Calculated properties

an additional F atom in a-W36Si14N50 (in one cell, at the most stable site, with nearby atoms Si 1.64, W 2.22, N 2.58 Å away, without zero-point energy) was studied in r2SCAN (remark: not checked against measurements; the glass itself settled at a site, which makes this unsure; a most stable site has a host atom moved to another place, and a lower one may have been missed; a learned potential made the glass), where its solution energy per atom at the most stable site relative to F2 gas equals -4.36 eV.
Within HSE06, a defect pair of vanadium at the Si position and Al at the Si position in 4H-SiC (4H polytype, charge -1, spin 1/2, on the hexagonal site of Si and the quasi-cubic site of Si, about Cs symmetry) is found to have a spin population summed over all Al atoms of 0.00 electrons, a spin population summed over all C atoms of -0.08 electrons, a spin population summed over all Si atoms of 0.06 electrons and a spin population summed over all V atoms of 1.02 electrons.
Within PBEsol on rescaled r²SCAN geometries, an interstitial O atom in trigonal Nb2N (P-31m) (under 1 bar each of H2O and H2, if no compound forms) (remark: not checked against measurements; beyond the dilute limit, so only a formal value) is found to have a log₁₀ ceq (dissolved O atoms per host atom, T = 100 °C) of -0.7, a log₁₀ ceq (dissolved O atoms per host atom, T = 400 °C) of -1.6 and a log₁₀ ceq (dissolved O atoms per host atom, T = 800 °C) of -1.8.
Within RPBE, diffusion of the interstitial O along the coincidence interface of Al-terminated θ-CuAl2(001) with Ta-terminated WC-type TaN(0001) (matched at 3:15 surface cells, rotated by 15°, TaN strained by 0.1% and -3.7%) (remark: the same calculation in r2SCAN missed its lab check; an idealized interface) is found to have an energy barrier to migration along [010] of 1.71 eV, an energy barrier to migration along [-100] of 1.71 eV, a minimum migration barrier over directions, relative to the bulk value of 0.64 eV and a migration barrier in the easiest direction minus the bulk's, plus the segregation energy of -0.11 eV.
Ge(100)-(2×1) + 1 Cl per dimer atom + 12.5 O/nm² (1.28 nm² cell) was studied in RPBE//r²SCAN+rVV10 (remark: a rebuilt layer, which a real surface needn't reach; r2SCAN+rVV10 missed its lab check on level shifts), where its vacuum-level shift ΔE_vac from the unmodified surface, with the slab-interior potential as reference equals -0.14 eV.
Within optB86b-vdW on r²SCAN geometries, interstitial V in Ta2AlC (P63/mmc) (remark: not checked against measurements) is found to have a dissolution energy of V, referenced to bulk V of 2.46 eV.
the dissociation of adsorbed MoCl5 into adsorbed MoCl4 and Cl on I-covered, Si-terminated tetragonal MoSi2(112) (5.6 I nm⁻²) (1.24 nm² cell) was studied in harmonic transition-state theory on r²SCAN+rVV10//rev-vdW-DF2 (remark: the same calculation in rev-vdW-DF2 missed its lab check on clean surfaces' barriers; the surface itself rearranges; the layer rearranges into a higher form than its reference, and a lower one may exist; the search may have missed a lower arrangement of the layer), where its log10 of the forward rate constant in s⁻¹ at 200 °C equals 10.5, its log10 of the forward rate constant in s⁻¹ at 300 °C equals 10.9, its log10 of the forward rate constant in s⁻¹ at 400 °C equals 11.2 and its log10(k_rev/s⁻¹) at 300 °C, per site at unit coverages equals 11.7.
An In atom (with a share of the trapped electrons; neighbours O at 2.06, 2.16, 2.18 and 2.43 Å; nearest metal In at 2.85 Å; 2.09 Å from the defect) at an O vacancy holding one H (charge -1; as H on metal; the missing O was bonded to 3 In and 1 Zn; nearest metals In at 2.1 Å, In at 2.1 Å, Zn at 2.2 Å, In at 2.6 Å and Zn at 3.7 Å) in amorphous In-Ga-Zn oxide (In:Ga:Zn = 10:1:1) was studied in LAK ΔSCF on r²SCAN geometries (remark: not checked against measurements; a learned potential made the glass; it may ionize in a larger cell; metals trap two of the electrons, and in HSE06 such forms are almost never as stable as charge +1; without the cell's charged background, about 0.2 eV higher per unit of positive charge), where its In 3d binding energy relative to the average for indium in the defect-free film equals -0.34 eV.
Within r²SCAN ΔSCF, an O atom (of a hydroxyl; neighbours In at 2.15 Å (which has 6 O), In at 2.16 Å (6 O); H at 0.969 Å; 0.97 Å from the defect) at interstitial H (charge +1; as a hydroxyl; nearest metals In at 2.5 Å, In at 2.6 Å, In at 2.8 Å, Ga at 2.9 Å and In at 3.0 Å) in amorphous indium-gallium oxide (2:1 In:Ga) (remark: a learned potential made the glass; includes a lasting rearrangement of the glass; without the cell's charged background, about 0.2 eV higher per unit of positive charge) is found to have an O 1s binding energy relative to the average for oxygen in the defect-free film of 1.53 eV.
the reaction CH3CH2I* → CH3CHI* + H* on Ir(111) precovered with 3.1 acac per nm² (1.61 nm² cell, acac: acetylacetonate) was studied in rev-vdW-DF2 (remark: this method missed its lab check on clean surfaces' barriers; the layer has a lower arrangement that the search missed; the layer rearranges into a higher form than its reference, and a lower one may exist; the search may have missed a lower arrangement of the layer; it binds differently on the clean surface; the clean surface's cell may differ in width), where its transition-state energy relative to that on the clean surface, both referenced to the gas phase equals 2.02 eV.
The band of the torsion of OH bonded to Si (one mode per cell) at the reacting site after the step Hf-O-H* + AlMe3 → Hf-O-AlMe2* + CH4 (earlier: HfCl4 binds at O-H and loses Cl as HCl, then H2O replaces the grafted group's Cl with OH, releasing HCl (three times)) on α-cristobalite SiO2(101) surface with 4.9 single silanol groups per nm² (1.6 nm² cell) was studied in r²SCAN+rVV10 (remark: not checked against measurements; the product may have lower forms), where its IR intensity per cell with the field normal to the surface equals 24 km/mol.
initially bare GaN(10-10), after adsorbing 2.0 HBr per nm² (0.99 nm² cell) was studied in rev-vdW-DF2//r²SCAN+rVV10, where its vacuum-level shift ΔE_vac from the unmodified surface, with the slab-interior potential as reference equals 0.68 eV.
Within r2SCAN, Er on Zr's site in HfZrO4 (P21) (an ordered alloy) is found to have a Q_Bader(Er), q = +1 of 2.22 e and a Q_Bader(Er), q = -1 of 2.21 e.
Within r²SCAN+rVV10, an N atom (bonded to 2 C and Zr; one of 2 alike) of intact adsorbed Zr(NMe2)4 on bare NiSi(010), in the setting Pnma, whose b is the shortest axis (coverage 0.44 per nm²) (remark: the thin slab distorts; the surface is metastable, as it has a lower form; partly dissociated, with a bond stretched by over 18%) is found to have a distance from N to its nearest bonded C neighbour of 1.45 Å, a longest N–C bond of 1.46 Å, a bonded N–Zr distance of 2.06 Å and a vertical position with respect to the top non-H surface atom prior to adsorption of 3.5 Å.
Within binary-encounter-Bethe (BEB) theory on G0W0 levels//ωB97X-D3(BJ), gaseous AsHEt (name: ethylhydridoarsenic) (remark: not checked against measurements) is found to have a total electron-impact ionization cross section at 10 eV of 0.224 Å², a total electron-impact ionization cross section at 12 eV of 0.871 Å², a total electron-impact ionization cross section at 15 eV of 2.26 Å², a total electron-impact ionization cross section at 20 eV of 4.82 Å², a total electron-impact ionization cross section at 30 eV of 8.25 Å² and a total electron-impact ionization cross section at 50 eV of 10.6 Å².
Within HISS, an interstitial W atom in monoclinic HfO2 (net spin 0 μB at charge +2 and 1 μB at charge +1) (remark: the host also self-traps holes; such values missed their lab check) is found to have a photoluminescence linewidth at 0 K for recombination of a valence-band hole with the defect in charge state +1 of 0.39 eV.
Within rev-vdW-DF2//r²SCAN+rVV10, the reaction Ag(hfac)* → Ag vacancy + Ag(hfac)(g) at a top Ag atom (originally bonded to 4 Cl) on (100) surface of AgCl (1.81 nm² cell) (remark: not checked against measurements; includes a rearrangement of the surface; the whole slab distorted, so it may not be the real surface) is found to have an energy change on desorption of the etch product of 1.95 eV.
Within G0W0@ωB97X-D3(BJ)//ωB97X-D3(BJ), gaseous Ga(OEt)2 (name: diethoxogallium) (remark: not checked against measurements) is found to have a BE of occupied level 1 (levels counted from the highest, degeneracies grouped) of 8.3 eV, a BE of occupied level 2 (levels counted from the highest, degeneracies grouped) of 10.1 eV, a BE of occupied level 3 (levels counted from the highest, degeneracies grouped) of 10.3 eV, a BE of occupied level 4 (levels counted from the highest, degeneracies grouped) of 10.6 eV, a BE of occupied level 5 (levels counted from the highest, degeneracies grouped) of 10.9 eV and a BE of occupied level 6 (levels counted from the highest, degeneracies grouped) of 11.1 eV.
the elementary step Si3H8* → SiH3SiH2SiH2* + H* on the Si-terminated (210) surface of HfSi (cell with b < c < a) was studied in RPBE//rev-vdW-DF2, where its Ea,app (from the gas-phase reactant) equals -0.72 eV.
A defect pair of an interstitial O atom and substitutional N in Si (net spin 0 μB at charge +1 and 1 μB at charge 0) was studied in HSE06, where its ΔQ (+1/0) equals 4.94 amu^½ Å and its largest shift in atomic position between the relaxed +1 and 0 charge states equals 0.61 Å.
the reactant complex of the gas-phase protolysis MoCp2Cl2 + CH3OH → Mo(CH3O)Cp2Cl + HCl (singlet) was studied in ωB97X-D3(BJ), where its r(H–Cl) for the bond made in the reaction equals 2.21 Å and its H–Cl Mayer BO (bond made in the reaction) equals 0.13.
A defect pair of Mg at the Al position and C at the O position in α-Al2O3 (R-3c) (charge -1, spin 1, about C1 symmetry) was studied in r²SCAN on HSE06 geometries (remark: such values missed their lab check; not corrected for spin contamination), where its electron spin dipole-dipole part of the fine-structure parameter D equals 22952 MHz and its magnitude of the spin-spin contribution to the fine-structure parameter E equals 157 MHz.
Within r2SCAN, vacancy-mediated migration of Cd in orthorhombic TiSi2 (Fddd) (on Si's site, paired with a vacancy of Si, axes a < b < c) (remark: this method missed its lab check) is found to have a diffusion activation energy at constant vacancy concentration of 0.42 eV.
Within G0W0@ωB97X-D3(BJ)//ωB97X-D3(BJ), gaseous GeH(NH2)3 (name: triaminogermane) is found to have a BE of occupied level 1 (levels counted from the highest, degeneracies grouped) of 9.4 eV, a BE of occupied level 2 (levels counted from the highest, degeneracies grouped) of 9.9 eV, a BE of occupied level 3 (levels counted from the highest, degeneracies grouped) of 10.7 eV, a BE of occupied level 4 (levels counted from the highest, degeneracies grouped) of 12.5 eV, a BE of occupied level 5 (levels counted from the highest, degeneracies grouped) of 13.3 eV and a BE of occupied level 6 (levels counted from the highest, degeneracies grouped) of 13.9 eV.
Mo on Ti's site in tetragonal SrTiO3 (I4/mcm) (charge +1, spin 1/2, about C1 symmetry) was studied in HSE06 (remark: some of the distortion may be the host's own), where its spin population summed over all Mo atoms equals 0.71 electrons, its spin population summed over all O atoms equals 0.19 electrons, its spin population summed over all Sr atoms equals 0.01 electrons and its spin population summed over all Ti atoms equals 0.10 electrons.
the gas-phase dissociative ionization e⁻ + InMe3(NCMe) → InMe3 + MeCN⁺ + 2 e⁻ (NCMe: acetonitrile) was studied in CCSD(T)//ωB97X-D3(BJ) (remark: not checked against measurements), where its thermochemical reaction threshold ΔE(0 K) equals 12.62 eV.
F-43m BAs with [C_As] = 1.1×10²¹ cm⁻³ (3.12% of As sites) (periodic array of neutral dopants, at the undoped r2SCAN lattice, no spin-orbit coupling) was studied in HSE06 on r²SCAN geometries (remark: not checked against measurements), where its ΔE_VBM (doped minus undoped, host cores aligned) equals 0.112 eV, its spectral weight PKm(k) of the valence band edge state equals 98 %, its C contribution to the valence band maximum equals 1.8 %, its shift of the conduction band minimum on doping, referenced to the host atomic cores equals 0.074 eV, its Bloch character retained by the conduction band edge equals 99 % and its C contribution to the conduction band minimum equals 0.2 %.
Within HSE06, N on O's site in cubic Sc2O3 (Ia-3) (net spin 1 μB at charge +4 and 2 μB at charge +3, in a metastable form at charge +4) (remark: may be a broken-symmetry spin state; one charge is never the lowest (negative U); an unsure charge correction; one charge would lose its carrier to a band; the host itself traps this carrier about as well) is found to have a (4+/3+) level relative to the valence band maximum of -0.04 eV and a (4+/3+) level's depth below the conduction band minimum of 5.75 eV.
An O atom (bonded to 1 In and 3 Zn; 3.41 Å from the defect) at an O vacancy holding one H (charge +1; as H on metal; the missing O was bonded to 1 In and 3 Zn; nearest metals Zn at 2.1 Å, Zn at 2.2 Å, Zn at 2.4 Å, In at 2.4 Å and Zn at 3.1 Å) in amorphous indium-zinc oxide (1:5 In:Zn) was studied in HSE06 on r²SCAN geometries (remark: such values missed their lab check; a learned potential made the glass), where its ¹⁷O C_Q equals 3.16 MHz.
Within r²SCAN with HSE06 band edges, Mg at the In position in cubic InAl3As4 (P-43m) (an ordered alloy) (remark: this method missed its lab check) is found to have a highest thermodynamically stable charge state of 0.00 e and a lowest thermodynamically stable charge state of -1 e.
Within ωB97M-V/SMD//B3LYP-D4, aqueous Si-F bond hydrolysis in the halogen-etched Si model cluster Si(SiH3)3-F (4 further explicit waters, in pure water, associative path) (remark: this method missed its lab check; the change with temperature is unreliable) is found to have a Gibbs free energy barrier at 80 °C (largest rise from the reactants or any preceding minimum) of 84.9 kJ/mol, a log10 of the reaction rate per bond in 1/s from the Eyring equation for pure water at 80 °C of 0.3, a Gibbs free energy barrier at 160 °C (largest rise from the reactants or any preceding minimum) of 100.9 kJ/mol and a log10 of the reaction rate per bond in 1/s from the Eyring equation for pure water at 160 °C of 0.8.
Within ωB97M-V/C-PCM//B3LYP-D4, aqueous Mo–N bond cleavage by H2O in MoO2(OH)-NHMoO2OH (oxidized Mo nitride surface cluster) (3 further explicit waters, in pure water, hydrolysis) (remark: this method missed its lab check; the change with temperature is unreliable; the metal has fewer neighbors than in many solids, so may react far more easily than its film; the metal may hold too few waters; ωB97M-V's barriers on metals are below measured ones; forms with a further bridge, which can be much lower, were left out) is found to have a log10 of the reaction rate per bond in 1/s from the Eyring equation for pure water at 80 °C of 8.4 and a log10 of the reaction rate per bond in 1/s from the Eyring equation for pure water at 160 °C of 9.2.